DFT results

Q: What does DFT-r2SCAN give for a pair made of a substitutional Ge atom and an O interstitial (Ge<sub>Si</sub>–O<sub>i</sub>) in diamond cubic elemental silicon (Fd-3m, no. 227) (charge 0, C1 but nearly Cs symmetry, local vibrational mode: the 2nd highest of 2, mostly of atoms other than the defect's O)?
A: The higher of the kinetic energy distribution (KED) fractions for the 2 silicon atoms 1.61 Å from the defect's oxygen is 0.48 and the squared amplitude of the normalised mass-weighted eigenvector on a Si atom 1.61 Å from the defect O, smaller of 2 such values is 0.47.

Q: What does DFT-r2SCAN give for tantalum iridium tetratelluride (Pmn2<sub>1</sub>, no. 31) (crystal structure from r²SCAN, cell edges a, b, c in order of increasing length) (remark: without dispersion, so weakly bound layers or chains may lie too far apart; its Fermi surface is small, so slight doping could change this greatly)?
A: The ρ₀λ product along a (constant mean free path approximation) is 82.6 ×10⁻¹⁶ Ω m², the (ρ₀λ)_b, constant mean free path is 1470 ×10⁻¹⁶ Ω m², the resistivity–mean free path product for transport along c, constant-λ approximation is 1130 ×10⁻¹⁶ Ω m² and the resistivity-mean free path product ρλ in the constant-λ approximation (from the orientationally averaged conductivity) is 219 ×10⁻¹⁶ Ω m².

Q: What does r²SCAN+rVV10 give for N2O adsorbed on α-cristobalite SiO2(101) with 4.9 single silanols per nm² (coverage 0.61 per nm², intact) (remark: this method missed its lab check)?
A: The adsorption energy, defined as E(adsorbate/surface) − E(surface) − E(free adsorbate) is -0.28 eV.

Task: estimate the DFT-r2SCAN result for an O atom (bonded to 1 In, 1 Ga and 1 Zn; 3.09 Å from the defect) at an O vacancy (charge 0; the missing O was bonded to 1 Ga and 2 Zn; nearest metals Zn at 1.5 Å, Ga at 1.6 Å, Zn at 1.8 Å, Zn at 3.4 Å and In at 3.6 Å) in a-InGaZnO (In:Ga:Zn = 1:1:4) (remark: such values missed their lab check; a learned potential made the glass).
Answer: ¹⁷O quadrupole coupling constant (C_Q) -4.06 MHz and η<sub>Q</sub> 0.57